Calculations on a (100)-oriented surface of AlAgSiTe$_4$ in I-4, #82 (slab: large) with the study of adsorption in HSE06+D4 (starting from r2SCAN+rVV10's structures) (remark: at this coverage) yield an adsorption energy of H by HSE06+D4 of -1.05 eV.
Calculations on a (110)-oriented surface of B3 beryllium telluride (slab: large) with the study of adsorption in HSE06+D4 (starting from r2SCAN's structures) (remark: at this coverage) yield an adsorption energy of H by HSE06+D4 of 1.47 eV.
With the study of adsorption in HSE06+D4 (starting from r2SCAN's structures), we obtain for the (101) surface of SrCa5Cd2O8 in Cmmm an adsorption energy of H by HSE06+D4 of 0.32 eV.
Calculations on a (121)-oriented surface of PbPd$_4$ in I4/m, #87 with the study of adsorption in HSE06+D4 (starting from r2SCAN's structures) yield an adsorption energy of H by HSE06+D4 of -0.83 eV, an adsorption energy of S by HSE06+D4 of -1.47 eV and an adsorption energy of H less that of S by HSE06+D4 of 0.63 eV.
With the study of adsorption in HSE06+D4 (starting from r2SCAN+rVV10's structures), we obtain for a (001)-oriented surface of V$_2$TaTiO$_9$I in P4/n, #85 (slab: large) an adsorption energy of H by HSE06+D4 of -0.57 eV.
With the study of adsorption in HSE06+D4 (starting from r2SCAN's structures), we obtain for the (01-12) surface of Th3CN2 in P-3m1 an adsorption energy of H by HSE06+D4 of -0.68 eV, an adsorption energy of N by HSE06+D4 of -1.77 eV and an adsorption energy of H less that of N by HSE06+D4 of 1.08 eV.
Calculations on the (0001) surface of Mn13Si2I24 in P-3 (slab: large) with the study of adsorption in HSE06+D4 (starting from r2SCAN's structures) yield an adsorption energy of H by HSE06+D4 of -0.70 eV.
With the study of adsorption in HSE06+D4 (starting from r2SCAN+rVV10's structures), we obtain for a (001)-oriented surface of InCuSiS$_4$ in I-4, #82 an adsorption energy of H by HSE06+D4 of 1.43 eV.
With the study of adsorption in HSE06+D4 (starting from r2SCAN's structures), we obtain for a (10-14)-oriented surface of TaScC$_2$ in R-3m, #166 an adsorption energy of H by HSE06+D4 of -0.90 eV.
With the study of adsorption in HSE06+D4 (starting from r2SCAN+rVV10's structures), we obtain for a (10-10)-oriented surface of NiK$_2$C$_2$ in P-3m1, #164 an adsorption energy of H by HSE06+D4 of -0.17 eV.
Calculations on a (010)-oriented surface of HfGe in Cmcm, #63 (slab: large) with the study of adsorption in HSE06+D4 (starting from r2SCAN's structures) yield an adsorption energy of H by HSE06+D4 of 0.27 eV.
With the study of adsorption in HSE06+D4 (starting from r2SCAN's structures), we obtain for a (011)-oriented surface of MnP-type ruthenium monophosphide an adsorption energy of H by HSE06+D4 of -0.55 eV.
Calculations on the (100) surface of monoclinic InGaO3 in C2/m with the study of adsorption in HSE06+D4 (starting from r2SCAN's structures) (remark: at this coverage) yield an adsorption energy of H by HSE06+D4 of 0.83 eV.
With the study of adsorption in HSE06+D4 (starting from r2SCAN's structures), we obtain for a (102)-oriented surface of Al$_2$ZnGeP$_4$ in I-42m, #121 (slab: large) an adsorption energy of H by HSE06+D4 of -0.29 eV.
Calculations on a (0001)-oriented surface of Sn$_2$Pt$_9$Ta in P-3m1, #164 with the study of adsorption in HSE06+D4 (starting from r2SCAN's structures) yield an adsorption energy of H by HSE06+D4 of -0.47 eV, an adsorption energy of S by HSE06+D4 of -1.23 eV and an adsorption energy of H less that of S by HSE06+D4 of 0.75 eV.
With the study of adsorption in HSE06+D4 (starting from r2SCAN's structures), we obtain for the (110) surface of MgIn2O4 in Imma (slab: large) (remark: at this coverage) an adsorption energy of H by HSE06+D4 of 0.07 eV.